First-principles data

Crystal & Symmetry & Theory & Result & experiment \\
\hline
MgMo2Si2 & No. 127 & PET-OMAD-S (machine-learned potential) & elastic constant C44 123.8 GPa; Poisson's ratio (Hill average) 0.237; longitudinal speed of sound in a polycrystal 7.166 km/s; transverse speed of sound in a polycrystal 4.209 km/s; elastic Debye temperature 570.5 K & - \\
Co4Pd8Ni3Pt & R3m & EAM (force field) & elastic constant C44 50.99 GPa; highest zone-centre vibration of the computed cell 270.6 cm⁻¹; Poisson's ratio (Hill average) 0.354; longitudinal speed of sound in a polycrystal 4.759 km/s; transverse speed of sound in a polycrystal 2.262 km/s; elastic Debye temperature 320.0 K & - \\
Cs4MgP2 & No. 166 & PET-OMAD-S+D3(BJ) (machine-learned potential) & elastic constant C44 4.48 GPa; highest zone-centre vibration of the computed cell 477.0 cm⁻¹; Poisson's ratio (Hill average) 0.321; longitudinal speed of sound in a polycrystal 2.586 km/s; transverse speed of sound in a polycrystal 1.327 km/s; elastic Debye temperature 128.3 K & - \\
Cd4HgSe2Te3 & No. 160 & PET-OMat-S (machine-learned potential) & elastic constant C44 11.96 GPa; Poisson's ratio (Hill average) 0.333; longitudinal speed of sound in a polycrystal 3.084 km/s; transverse speed of sound in a polycrystal 1.544 km/s; elastic Debye temperature 159.4 K & - \\
NbVMn2 & No. 123 & SevenNet-0 (machine-learned potential) & elastic constant C44 3.44 GPa; Poisson's ratio (Hill average) 0.455; longitudinal speed of sound in a polycrystal 5.427 km/s; transverse speed of sound in a polycrystal 1.556 km/s; elastic Debye temperature 225.1 K & - \\
Cs3Au2Br & No. 123 & PET-OMat-S (machine-learned potential) & elastic constant C44 5.65 GPa; Poisson's ratio (Hill average) 0.241; longitudinal speed of sound in a polycrystal 1.855 km/s; transverse speed of sound in a polycrystal 1.083 km/s; elastic Debye temperature 102.8 K & - \\
PbRu2O6 & P-31m & DFT-PBEsol & elastic constant C44 43.35 GPa; Poisson's ratio (Hill average) 0.304; longitudinal speed of sound in a polycrystal 4.666 km/s; transverse speed of sound in a polycrystal 2.477 km/s; elastic Debye temperature 348.7 K & - \\
MgSnBi2 & No. 122 & PET-MAD-S 1.6+D3(BJ) (machine-learned potential) & elastic constant C44 17.47 GPa; Poisson's ratio (Hill average) 0.338 & - \\
AuIn2 & No. 140 & PET-MAD-S 1.6 (machine-learned potential) & elastic constant C44 4.80 GPa; Poisson's ratio (Hill average) 0.417; longitudinal speed of sound in a polycrystal 2.552 km/s; transverse speed of sound in a polycrystal 0.965 km/s; elastic Debye temperature 115.6 K & AuIn2 (CaF2 type, Fm-3m): Debye temperature = 187 K (calorimetric, extrapolated to 0 K) \\
IrPt3Sb8 & No. 148 & DFT-PBEsol & elastic constant C44 64.70 GPa; Poisson's ratio (Hill average) 0.318 & - \\
HfV8Mo2W & P3m1 & PET-OMat-S (machine-learned potential) & elastic constant C44 58.31 GPa; highest zone-centre vibration of the computed cell 387.8 cm⁻¹; energy of mixing from HfV8W3 and HfV8Mo3 in the P3m1 structure -0.170 meV/atom; Poisson's ratio (Hill average) 0.349; longitudinal speed of sound in a polycrystal 5.507 km/s; transverse speed of sound in a polycrystal 2.650 km/s & - \\
VFe2Pt3 & P4/mmm & PET-OMat-S (machine-learned potential) & elastic constant C44 113.8 GPa; Poisson's ratio (Hill average) 0.287; longitudinal speed of sound in a polycrystal 4.671 km/s; transverse speed of sound in a polycrystal 2.554 km/s; elastic Debye temperature 351.1 K & - \\